First-principles data

Crystal; Theory; Remark; Result
SiGe(110) covered by YAu; r2SCAN with HSE06 band edges; this method failed its lab check; "electron barrier height 0.66 eV; hole barrier height 0.38 eV"
Mo₀.₅W₀.₅Te₂/MoS₂ bilayer; r2SCAN+rVV10 with HSE06 band edges; this method failed a lab check: barrier for holes; valence band offset Ev(MoS₂) − Ev(Mo₀.₅W₀.₅Te₂) -1.258 eV
L12 VRh₃(100) on TaN(101̄1) [P6̄m2]; r2SCAN+rVV10; -; "work of separation per unit area 5.09 J/m2; closest atomic contact across the interface 2.37 Å; ΔΦ (VRh₃ relative to TaN) 0.74 eV"
Pt(111) in contact with GeO₂(110) (rutile structure); r2SCAN+rVV10; -; equilibrium interface separation deq 2.15 Å
tetragonal ZnSnP₂(110)/cubic ZnS(110) interface; r2SCAN+rVV10 with dielectric-dependent hybrid r2SCAN band edges; not checked against measurements; "valence band offset Ev(ZnSnP₂) − Ev(ZnS) 1.49 eV; conduction band offset Ec(ZnSnP₂) − Ec(ZnS) -0.69 eV"
rhombohedral BaTiF₆(112̄0) on cubic NaBr(110); r2SCAN+rVV10; -; "work of separation per unit area 0.24 J/m2; closest atomic contact across the interface 2.36 Å; interfacial dipole -0.21 eV"
Pnma TiB(101) on P42/n Ag4SiO4(101); r2SCAN+rVV10; this method failed a lab check: work of separation; work of separation per unit area 4.69 J/m2
SiGe with an a-Hf₀.₆Al₀.₄O₁.₈ overlayer; r²SCAN; "a learned potential made the glass; this method failed its lab check"; "insulator mass density ρ 6.799 g/cm3; ion-clamped dielectric constant of the insulator 3.499"